Calculated properties

Bi2Te2Se (0001) [R-3m] on a Si (111) [Fd-3m] substrate; r2SCAN+rVV10; shortest distance across: 2.60 Å
WS2 (0001) [P63/mmc] on a TlF (001) [Pbcm] substrate; r2SCAN+rVV10; work of separation: 0.352 J/m²; shortest distance across: 3.39 Å; interface dipole: -0.0610 eV
Hg1 Nb6 Te8 (P-3); r²SCAN; calculated band gap: 0.00 eV
C2 Mn1 Y1 (Cmcm); r²SCAN; bulk modulus: 173 GPa
Ti6N (P-31m); r2SCAN+rVV10; work of adhesion to sapphire(0001) by r2SCAN+rVV10: 3.45 J/m²
Cu2HgSiS4 (010) [Pmn21] contacted by TiN (100) [Fm-3m]; r2SCAN+rVV10 with HSE06 band edges (remark: this method failed a lab check: a barrier's change between two metals on one substrate); electron barrier: 0.627 eV; hole barrier: 1.01 eV
Fm-3m VN(100) on Fm-3m BaS(100); r2SCAN+rVV10 with HSE06 band edges (remark: this method failed a lab check: a barrier's change between two metals on one substrate); electron barrier: 1.05 eV; hole barrier: 2.01 eV
R-3 Ba2BiSbO6(10-14) on Pm-3m BaSnO3(110), fit 2; r2SCAN+rVV10; work of separation: 2.59 J/m²; shortest distance across: 2.02 Å; interface dipole: -0.393 eV
ScPt (110) [Pm-3m] on a CoAl2O4 (110) [Fd-3m] substrate; r2SCAN+rVV10 (remark: this method failed a lab check: work of separation); work of separation: 1.97 J/m²
Al1 Co2 Tm2 (Immm); r²SCAN; density: 9.00 g/cm³; energy above competing phases: 5 meV/atom; states at Fermi level: 0.72 per eV per atom
BaTe (100) [Fm-3m] on a CaGe2O5 (100) [P-1] substrate; r2SCAN+rVV10; work of separation: 1.17 J/m²; shortest distance across: 2.52 Å; interface dipole: -2.17 eV
film of Mg2Si (111) [Fm-3m] on ZrMo2O8 (20-1) [C2/c]; r2SCAN+rVV10 with HSE06 band edges; valence offset (film less substrate): 3.84 eV; conduction offset (film less substrate): 0.0502 eV